We ran r2SCAN+U on CaMnCmTiO6 (space group Pc) and found that its electrons per atom (filled shells, Mn 3d) is 4.9, its band centre from the valence band top (filled shells, Mn 3d) is -4.29 eV, its electrons per atom (filled shells, Cm 6d) is 1.2, its band centre from the valence band top (filled shells, Cm 6d) is -4.28 eV, its electrons per atom (filled shells, Cm 5f) is 7.1 and its band centre from the valence band top (filled shells, Cm 5f) is -1.76 eV.